First-principles data

At the r2SCAN+U shifted to the HSE06 gap level, Ba4 Ca1 Cu2 F28 Fe4 in C2, no. 5 shows a theoretical optical absorption onset relative to E$_g$ of 0.01 eV, a direct absorption edge (α = 10 μm⁻¹) of 2.03 eV, a coefficient of direct absorption for 589 nm light of 12 per μm and a limiting efficiency of a 0.5-micrometre-thick solar cell based on the direct absorption spectrum of 18.6 %. At the r2SCAN+rVV10 shifted to the HSE06 gap level, Na3LiPa2Se6 in C2/m shows a theoretical optical absorption onset relative to E$_g$ of 0.00 eV, a direct absorption edge (α = 10 μm⁻¹) of 4.21 eV, a coefficient of direct absorption for 589 nm light of 0.00 per μm and a limiting efficiency of a 0.5-micrometre-thick solar cell based on the direct absorption spectrum of 12.5 %. At the r2SCAN shifted to the HSE06 gap level, Cu1 Li2 N1 in Pnma, no. 62 shows a theoretical optical absorption onset relative to E$_g$ of 0.41 eV, a direct absorption edge (α = 10 μm⁻¹) of 1.59 eV, a coefficient of direct absorption for 589 nm light of 16 per μm and a limiting efficiency of a 0.5-micrometre-thick solar cell based on the direct absorption spectrum of 18.6 %. At the r2SCAN+rVV10 shifted to the HSE06 gap level, indium(III) selenide (In$_2$Se$_3$) in C2/m, no. 12 shows a theoretical optical absorption onset relative to E$_g$ of 0.18 eV, a direct absorption edge (α = 10 μm⁻¹) of 2.12 eV, a coefficient of direct absorption for 589 nm light of 9.3 per μm and a limiting efficiency of a 0.5-micrometre-thick solar cell based on the direct absorption spectrum of 23.4 %. At the r2SCAN+rVV10 shifted to the HSE06 gap level, K2 P2 S7 V1 in C2/m, no. 12 shows a theoretical optical absorption onset relative to E$_g$ of 0.01 eV, a direct absorption edge (α = 10 μm⁻¹) of 3.91 eV, a coefficient of direct absorption for 589 nm light of 0.00 per μm and a limiting efficiency of a 0.5-micrometre-thick solar cell based on the direct absorption spectrum of 16.3 %. According to r2SCAN+rVV10 shifted to the HSE06 gap, Ca1 Ce2 Cs2 Se6 in C2/m, no. 12 has a theoretical optical absorption onset relative to E$_g$ of 0.12 eV, a direct absorption edge (α = 10 μm⁻¹) of 2.28 eV, a coefficient of direct absorption for 589 nm light of 0.12 per μm and a limiting efficiency of a 0.5-micrometre-thick solar cell based on the direct absorption spectrum of 18.3 %. At the r2SCAN+rVV10 shifted to the HSE06 gap level, Mn1 Se5 Zn4 in I-4, no. 82 shows a theoretical optical absorption onset relative to E$_g$ of 0.03 eV, a direct absorption edge (α = 10 μm⁻¹) of 3.60 eV, a coefficient of direct absorption for 589 nm light of 0.00 per μm and a limiting efficiency of a 0.5-micrometre-thick solar cell based on the direct absorption spectrum of 9.7 %. According to r2SCAN+rVV10 shifted to the HSE06 gap, SrYAgTeSe2 in Cmcm has a theoretical optical absorption onset relative to E$_g$ of 0.94 eV, a direct absorption edge (α = 10 μm⁻¹) of 3.14 eV, a coefficient of direct absorption for 589 nm light of 0.86 per μm and a limiting efficiency of a 0.5-micrometre-thick solar cell based on the direct absorption spectrum of 14.3 %. According to r2SCAN+rVV10 shifted to the HSE06 gap, C$_6$H$_4$BCl$_3$N$_2$Se in C2/m, no. 12 has a theoretical optical absorption onset relative to E$_g$ of 0.05 eV, a direct absorption edge (α = 10 μm⁻¹) of 3.00 eV, a coefficient of direct absorption for 589 nm light of 0.00 per μm and a limiting efficiency of a 0.5-micrometre-thick solar cell based on the direct absorption spectrum of 14.1 %. At the r2SCAN+rVV10 shifted to the HSE06 gap level, Br6 Cs2 Hg1 Se1 in I4/mmm, no. 139 shows a theoretical optical absorption onset relative to E$_g$ of 0.08 eV, a direct absorption edge (α = 10 μm⁻¹) of 1.99 eV and a limiting efficiency of a 0.5-micrometre-thick solar cell based on the direct absorption spectrum of 23.0 %. According to r2SCAN+rVV10 shifted to the HSE06 gap, Gd1 Sb1 Te3 in R3m, no. 160 has a theoretical optical absorption onset relative to E$_g$ of 0.00 eV, a direct absorption edge (α = 10 μm⁻¹) of 1.37 eV, a coefficient of direct absorption for 589 nm light of 43 per μm and a limiting efficiency of a 0.5-micrometre-thick solar cell based on the direct absorption spectrum of 32.8 %. At the r2SCAN shifted to the HSE06 gap level, Gd1 O3 Rh1 in Pnma, no. 62 shows a theoretical optical absorption onset relative to E$_g$ of 0.24 eV, a direct absorption edge (α = 10 μm⁻¹) of 3.00 eV, a coefficient of direct absorption for 589 nm light of 0.00 per μm and a limiting efficiency of a 0.5-micrometre-thick solar cell based on the direct absorption spectrum of 8.2 %.